DFT results

Q: What does MS1 give for Sc2Pd2Sn (space group P4/mbm) (remark: doubtful: it includes the strain energy of another functional's geometry)?
A: The formation energy is -0.97 eV/atom.

Task: estimate the DFT-PBEsol result for ScCoNiGe2 (space group I-4m2).
Answer: lowest zone-center optical phonon frequency (negative if imaginary) 128.0 1/cm

Q: What does DFT (r2SCAN) give for the (10-11) surface of Fe3GaAl (space group R-3m) (8.3 Å film)?
A: The total magnetic moment per atom is 1.43 μB per atom.

Task: estimate the vdW-DF2 result for a (101)-oriented film of LaSc5Zn4 (≈10-Å-thick layer with the outermost Sc substituted by Hf, indices in the ordered crystal's lattice basis).
Answer: vacuum work function 4.01 eV

Task: estimate the hybrid DFT (HSE06) result for a (010)-oriented CuGeSiP3 surface (space group Cm) (d_slab = 7.5 Å).
Answer: ionization potential 5.58 eV

Q: What does HSEsol give for a neutral I vacancy (next to 1 Mg and 2 V) in a sheet of MgVI4 (36 atoms/cell)?
A: The calculated widest DOS gap near the Fermi level EF is 1.578 eV, the calculated energy gap between occupied and unoccupied states is 1.520 eV, the total spin moment per cell is 19 Bohr magnetons and the maximum spin magnetic moment on a single atom is 2.861 Bohr magnetons.

Q: What does DFT-PBEsol give for Y2CoAl4Ge2 (space group I4/mmm)?
A: The formation energy is -0.70 eV/atom.

Task: estimate the hybrid DFT (HSE06) result for Zn3Sn2SiO9 (space group C2).
Answer: volumetric mass density 4.309 g/cm^3, mean NN distance 1.836 Å, a-axis length 8.452 Å, cell length b 8.760 Å, c 6.510 Å and ∠(a, c) of the conventional cell 104.4 °

Task: estimate the hybrid DFT (HSE06) result for a (010)-oriented Ba2ThCu2S5 surface (space group C2/m) (d_slab = 6.1 Å).
Answer: E_surf 0.85 J/m²

Task: estimate the BLYP result for Pb4AsI5 (space group C2/m).
Answer: hole effective mass (harmonic mean over directions) 0.333 m_e

Task: estimate the hybrid DFT (HSE06) result for Ta11W (space group Cmmm) (remark: doubtful: it includes the strain energy of another functional's geometry).
Answer: formation energy -0.02 eV/atom

Task: estimate the optB86b-vdW result for the (010) surface of Sn5S6 (space group C2/m) (5.6 Å film) (remark: doubtful: it includes the strain energy of another functional's geometry).
Answer: E_surf 0.77 J/m²

Task: estimate the rMS-RPBEl result for neutral Rh on the W site in WRh5 (space group P-62m) (36-atom supercell, Rh-rich conditions) (remark: doubtful: it includes the strain energy of another functional's geometry).
Answer: formation enthalpy 0.15 eV

Task: estimate the DFT (r2SCAN) result for LaSc2In3 (space group P4/mmm).
Answer: D(E) averaged from about 0.2 eV below to about 0.2 eV above EF 0.591 states/eV per atom

Q: What does hybrid DFT (HSE06) give for CoAg (space group R-3m)?
A: The maximum spin magnetic moment on a single atom is 2.216 Bohr magnetons.

Q: What does hybrid DFT (HSE06) give for a (100)-oriented Ba2Sr8Mg surface (space group C2/m) (d_slab = 8.3 Å) (remark: doubtful: it includes the strain energy of another functional's geometry)?
A: The E_surf is 0.34 J/m².